Calculated properties

Calculations on Li2H6SO3 (space group Amm2) with DFT (LDA) (remark: doubtful: it includes the strain energy of another functional's geometry) yield a formation energy referenced to the C2/m phases of LiH3O2 and LiH3S2 of 7.005 meV/atom.
With PBEsol+D3, we obtain for LiH3SO (space group C2/m, No. 12) (remark: doubtful: the cell and its end members may not have kept one structure) a formation energy referenced to the C2/m phases of LiH3O2 and LiH3S2 of 66.91 meV/atom.